Calculated properties

[r2SCAN + harmonic transition-state theory] missing O atom near the interface of amorphous HfO2 with amorphous In2O3, 2.4 Å into the amorphous In2O3 from interface 1, total charge +1, reaction: H in the O vacancy → the vacancy + H on a nearby anion (remark: one path at one site in one model; only H's modes are counted; no tunnelling; not checked against measurements): kH/kD for the forward reaction at 125 °C = 1.8, kH/kD for the forward reaction at 400 °C = 1.6
[harmonic transition-state theory on r2SCAN+rVV10//rev-vdW-DF2] *CHCHCHCC + *O → *CCHCHCC + *OH on Mo(111) (remark: the same calculation in rev-vdW-DF2 missed its lab check on barriers): lg(kf/s⁻¹) at 200 °C, site-normalised, unit coverages = 4.5, lg(kf/s⁻¹) at 300 °C, site-normalised, unit coverages = 6.0, lg(kf/s⁻¹) at 400 °C, site-normalised, unit coverages = 7.1, log10 of the backward rate constant in site⁻¹ s⁻¹ at 300 °C and unit coverages = 11.0
[rev-vdW-DF2 on r2SCAN+rVV10 geometries] one Ti atom on free-standing monolayer GaSe with one Se vacancy in the upper face (remark: not checked against measurements; may not be converged; a trap on the path costs more to leave; from below, a trap on the path costs more to leave; leaving the opening costs more): ΔE‡ for downward passage through the sheet, relative to the landing site on the upper face = 0.69 eV, permeation barrier through the sheet from the lower side, relative to the adsorption site where the atom lands = 0.01 eV
[ωB97X-D3(BJ)] gaseous SnCl4(SMe2), name: tetrachloro(dimethyl sulfide)tin: Hirshfeld atomic charge of Sn = 0.48 e, lowest Cl Hirshfeld atomic charge = -0.21 e, maximum Hirshfeld atomic charge q_max(Cl) = -0.18 e, Hirshfeld charge on the dimethyl sulfide ligand = 0.27 e
[LAK on r2SCAN geometries] amorphous In-Ga-Zn oxide (In:Ga:Zn = 2:1:1), In atom (neighbours O at 2.07, 2.09, 2.15, 2.25, 2.40 and 2.47 Å; nearest metal Zn at 3.03 Å; 4.48 Å from the defect) at an O vacancy (charge +1; the missing O was bonded to 3 In and 1 Zn; nearest metals In at 1.4 Å, In at 2.5 Å, In at 2.6 Å, Zn at 2.6 Å and Zn at 3.6 Å) (remark: not checked against measurements; a learned potential made the glass; it may ionize in a larger cell; the isotropic part lacks core polarization; this form is never the stable one in HSE06): ¹¹⁵In Fermi contact hyperfine coupling = 151 MHz, smallest-magnitude principal value of the ¹¹⁵In hyperfine tensor = 147 MHz, ¹¹⁵In hyperfine interaction along the principal axis of second-strongest coupling = 147 MHz, strongest principal hyperfine coupling to the indium-115 nucleus = 159 MHz
[r2SCAN on HSE06 geometries] α-quartz SiO2 in P3221, C on Si's site next to interstitial Cu, charge +2, spin 1/2, about C1 symmetry, nucleus: O with 2 Si at 1.67 to 1.68 Å and 1 Cu at 1.94 Å, 1.94 Å from the atom with the most spin (remark: in a test radical the isotropic part was over 25% off the all-electron value): isotropic part of the ¹⁷O hyperfine tensor = -16.1 MHz, anisotropic ¹⁷O hyperfine coupling constant b (A∥ = a + 2b) = -5.34 MHz
[PBEsol] nitrogen atom occupying an interstitial hole at the Σ3 (112)[1-10] symmetric tilt CSL boundary in CsCl-structure RhAl, 0.87 nm² per solute atom (remark: not checked against measurements): segregation energy for the energetically preferred site, interstitial solute in bulk RhAl as reference (negative = stable segregation) = -1.99 eV
[TASK on r2SCAN geometries] Si3Ge (P-4m2) with Te on 2.08% of the Si sites (7.5×10²⁰ cm⁻³), ordered alloy, periodic array of neutral dopants, site beside 2 Si and 2 Ge, at the undoped r2SCAN lattice, site symmetry mm2, no spin-orbit coupling (remark: not checked against measurements; another form is close in energy, and other methods may prefer it; the sampled k-points may miss some valleys): EF − E_CBM of the pure host at equal electron concentration with a homogeneous compensating background charge = 0.623 eV
[ωB97M(2)//PBE0-D3(BJ)] gas-phase reaction RhCp(CO)(PH3) → RhCp(PH3) + CO (remark: not checked against measurements; a species has a lower, rearranged form): DH_298 (bond dissociation enthalpy) = 255.4 kJ/mol
[r2SCAN (VASP)] Ge in P63/mmc, Si on Ge's site at the I3 (T2) stacking fault on (0001), charge 0: relaxation volume Ω_rel in the bulk-like region distant from the fault = -3.2 Å^3
[RPBE//rev-vdW-DF2] CH3NCH2 adsorbed on W(110) (remark: the same calculation in rev-vdW-DF2 missed its lab check): binding energy to the surface (negative if bound) = -1.78 eV, formation energy relative to CH4(g), NH3(g) and H2(g) = 1.54 eV
[rev-vdW-DF2//r2SCAN+rVV10] amorphous Si3N4 with 4.3 F and 4.3 NH per nm², etch step (*N)3SiF + H2O(g) → (*N)2SiF(OH) + *NH (H2O breaking the Si-N back bond), at the Si that starts bonded to F at 1.58, N at 1.73, N at 1.77 and N at 1.80 Å, whose 1.80 Å bond breaks, 1.16 nm² cell (remark: r2SCAN+rVV10 missed its lab check on barriers; a higher saddle may lie on the way; its edge-sharing tetrahedra may be unusually reactive; one patch of a glass that a learned potential made; one site of one small amorphous model; the surface is metastable, as it has a lower form): activation barrier relative to the adsorbed reactants = 0.83 eV, transition-state energy relative to the separated reactants = 0.25 eV, Ea (reverse) = 1.73 eV